Computed values

With PBE0-D3(BJ)/SMD//B3LYP-D4, we obtain for water-induced Ge–Ge bond scission in the GeH2(GeH3)-GeH3 cluster model of germanium in aqueous solution (4 additional explicit water molecules, pure water, direct pathway without an adduct) (remark: this method missed its lab check; ωB97M-V's barriers for Ge and SiGe are far above those from measured etch rates) a Δ‡G at 25 °C (greatest increase from the reactants or any preceding local minimum) of 165.8 kJ/mol and a decadic logarithm of the Eyring–Polanyi rate per bond in s⁻¹ at 25 °C in neat water of -16.3.
Calculations on the aqueous cleavage of the Ti-N bond of TiF3-NHTi(OH)3 (a cluster model of the oxidised surface of a nitride of Ti) by OH⁻ (3 further explicit waters, etchant at 1 mol/L, hydrolysis) with PBE0-D3(BJ)/SMD//B3LYP-D4 (remark: this method missed its lab check; rough, as its top isn't a saddle; the metal has fewer neighbors than in many solids, so may react far more easily than its film; the metal may hold too few waters; ωB97M-V's barriers on metals are below measured ones; forms with a further bridge, which can be much lower, were left out) yield a Δ‡G at 25 °C (greatest increase from the reactants or any preceding local minimum) of 17.8 kJ/mol and a per-bond log10 TST rate (rate in s⁻¹) for 1 M etchant at T = 25 °C of 9.7.
Calculations on the aqueous cleavage of the Sn-N bond of SnF3-NHSn(OH)3 (a cluster model of the oxidised surface of a nitride of Sn) by HF2⁻ (3 further explicit waters, etchant at 1 mol/L, a path on which the metal first binds the new group) with PBE0-D3(BJ)/SMD//B3LYP-D4 (remark: this method missed its lab check; the metal has fewer neighbors than in many solids, so may react far more easily than its film; the metal may hold too few waters; ωB97M-V's barriers on metals are below measured ones; forms with a further bridge, which can be much lower, were left out) yield a Δ‡G at 25 °C (greatest increase from the reactants or any preceding local minimum) of 117.9 kJ/mol and a per-bond log10 TST rate (rate in s⁻¹) for 1 M etchant at T = 25 °C of -7.9.
With r²SCAN-D4/SMD//B3LYP-D4, we obtain for the aqueous cleavage of the Si-N bond of Si(SiH3)(NH2)2-NHSiH3 (a cluster model of silicon-rich nitride) by HF with H3O⁺ (explicit solvation by 3 extra waters, 1 molar etchant in preassociated form, associative channel) (remark: this method missed its lab check; probably overstates the barrier, as another protonated group would leave first; ωB97M-V's Si-N barriers are far below those from measured etch rates) an activation free energy at 25 °C (largest rise from the reactants or any earlier minimum, on or off the pathway) of 36.4 kJ/mol and a base-10 logarithm of the per-bond Eyring rate in s⁻¹ at 25 °C and a pre-associated etchant concentration of 1 mol L⁻¹ of 6.4.
Calculations on hydrolysis of the Si–O bond in SiF3-OGa(OH)2(H2O) (gallium silicate cluster model) by water in aqueous solution (pure water, 3 explicit water molecules added, via the associative pathway) with ωB97M-V/SMD//B3LYP-D4 (remark: this method missed its lab check; the metal has fewer neighbors than in many solids, so may react far more easily than its film; the metal may hold too few waters; forms with a further bridge, which can be much lower, were left out) yield a Δ‡G at 25 °C (greatest increase from the reactants or any preceding local minimum) of 37.9 kJ/mol and a decadic logarithm of the Eyring–Polanyi rate per bond in s⁻¹ at 25 °C in neat water of 6.1.
Calculations on H2O2/F⁻ oxidation of the Ge-H bond in the SiGe cluster model GeH(SiH3)2-H, in water (concerted oxidation pathway, 3 extra explicit waters, 1 mol L⁻¹ pre-associated etchant) with ωB97M-V/C-PCM//B3LYP-D4 (remark: this method missed its lab check; B3LYP-D4 and ωB97M-V disagree, so the saddle may be misplaced; probably too high, as this functional overestimates saddles with a long O-O bond; ωB97M-V's barriers for Ge and SiGe are far above those from measured etch rates) yield a Δ‡G at 25 °C (greatest increase from the reactants or any preceding local minimum) of 169.0 kJ/mol and a base-10 logarithm of the per-bond Eyring rate in s⁻¹ at 25 °C and a pre-associated etchant concentration of 1 mol L⁻¹ of -16.8.
Calculations on the cleavage of the Y–O bond by HCl in water for the YF2(H2O)-OY(OH)2(H2O) cluster model of Y2O3 (with 3 extra waters treated explicitly, 1 mol L⁻¹ preassembled etchant, metal first coordinates the incoming group) with LC-ωPBE-D3(BJ)/SMD//B3LYP-D4 (remark: this method missed its lab check; the metal has fewer neighbors than in many solids, so may react far more easily than its film; the metal may hold too few waters; ωB97M-V's barriers on metals are below measured ones; forms with a further bridge, which can be much lower, were left out) yield a Δ‡G at 25 °C (greatest increase from the reactants or any preceding local minimum) of 40.2 kJ/mol and a base-10 logarithm of the per-bond Eyring rate in s⁻¹ at 25 °C and a pre-associated etchant concentration of 1 mol L⁻¹ of 5.7.
With ωB97M-V/SMD//B3LYP-D4, we obtain for water attack on Ge(GeH3)(SiH3)2–H (molecular model of SiGe) with Ge–H bond scission in the aqueous phase (3 additional explicit water molecules, pure water, direct pathway without an adduct) (remark: this method missed its lab check; ωB97M-V's barriers for Ge and SiGe are far above those from measured etch rates) a Δ‡G at 25 °C (greatest increase from the reactants or any preceding local minimum) of 193.9 kJ/mol and a decadic logarithm of the Eyring–Polanyi rate per bond in s⁻¹ at 25 °C in neat water of -21.2.
With ωB97M-V/SMD//B3LYP-D4, we obtain for the reaction in which HF2⁻ cleaves the Ge–N bond of GeF3-NH2, a model fragment of an oxidised germanium nitride surface, in an aqueous medium (1 M etchant plus 3 more explicit water molecules, associative channel, second alternative to the lowest channel identified) (remark: this method missed its lab check; rough, as a constrained structure stands in for a saddle) a Δ‡G at 25 °C (greatest increase from the reactants or any preceding local minimum) of 87.6 kJ/mol.
With LC-ωPBE-D3(BJ)/SMD//B3LYP-D4, we obtain for the cleavage of the Ge–O bond by HF in water for the Ge(OH)3-OGe(OH)3 cluster model of GeO2 (associative pathway, 4 additional explicit waters, etchant concentration 1 mol/L) (remark: this method missed its lab check) an activation free energy at 25 °C (largest rise from the reactants or any earlier minimum, on or off the pathway) of 40.7 kJ/mol and a per-bond log10 TST rate (rate in s⁻¹) for 1 M etchant at T = 25 °C of 5.7.
Calculations on the Si(SiH3)3–Br + HF reaction in water (Si–Br cleavage, cluster model of Si following a halogen etch) (associative pathway, 6 additional explicit waters, etchant concentration 1 mol/L) with r²SCAN-D4/SMD//B3LYP-D4 (remark: this method missed its lab check; rough, as its top isn't a saddle) yield a Δ‡G at 25 °C (greatest increase from the reactants or any preceding local minimum) of 32.0 kJ/mol and a per-bond log10 TST rate (rate in s⁻¹) for 1 M etchant at T = 25 °C of 7.2.
With PBE0-D3(BJ)/SMD//B3LYP-D4, we obtain for the aqueous cleavage of the Si-O bond of Si(OH)F2-OSiH3 (a cluster model of SiO2) by OH⁻ (4 further explicit waters, etchant at 1 mol/L, associative path) (remark: this method missed its lab check) a Δ‡G at 25 °C (greatest increase from the reactants or any preceding local minimum) of 56.5 kJ/mol and a per-bond log10 TST rate (rate in s⁻¹) for 1 M etchant at T = 25 °C of 2.9.
With r²SCAN-D4/SMD//B3LYP-D4, we obtain for the cleavage by aqueous H3PO4 of the Si-O bond of the SiF2-O unit in cyclic SiF2O(SiH2O) (a model cluster for strained SiO2) (3 added explicit waters, c(etchant) = 1 mol/L, associative path instead of the lowest path located) (remark: this method missed its lab check; rough, as a constrained structure stands in for a saddle) a Δ‡G at 25 °C (greatest increase from the reactants or any preceding local minimum) of 29.7 kJ/mol.
With ωB97M-V/SMD//B3LYP-D4, we obtain for aqueous-phase Si–O bond scission by HF + H3O⁺ in the SiO2 model cluster Si(OH)3-OSi(OH)2F (with 3 extra waters treated explicitly, 1 mol L⁻¹ preassembled etchant, via an associative path other than the lowest path identified) (remark: this method missed its lab check) a Δ‡G at 25 °C (greatest increase from the reactants or any preceding local minimum) of 60.2 kJ/mol.
Calculations on the cleavage of the Ga–Sb bond by HCl in water for the GaCl2(H2O)-SbH2 cluster model of GaSb (3 further explicit waters, etchant at 1 mol/L, its parts already together, a second alternative to the lowest path found, a path on which the metal first binds the new group) with ωB97M-V/C-PCM//B3LYP-D4 (remark: this method missed its lab check; the vibrations don't confirm a saddle; the metal has fewer neighbors than in many solids, so may react far more easily than its film; the metal may hold too few waters; ωB97M-V's barriers on metals are below measured ones) yield a Δ‡G at 25 °C (greatest increase from the reactants or any preceding local minimum) of 84.3 kJ/mol.
Calculations on the aqueous cleavage of the Si-Br bond of Si(SiH3)3-Br (a cluster model of silicon after a halogen's etch) by acid hydrolysis with H3O⁺ (1 further explicit water, etchant at 1 mol/L, associative path) with ωB97M-V/SMD//B3LYP-D4 (remark: this method missed its lab check; rough, as its top isn't a saddle; with so few waters the barrier may be far off) yield a Δ‡G at 25 °C (greatest increase from the reactants or any preceding local minimum) of 116.0 kJ/mol, a per-bond log10 TST rate (rate in s⁻¹) for 1 M etchant at T = 25 °C of -7.5 and a log k2 (Eyring, per bond, k2 in M⁻¹ s⁻¹, 25 °C, infinite dilution) of -7.5.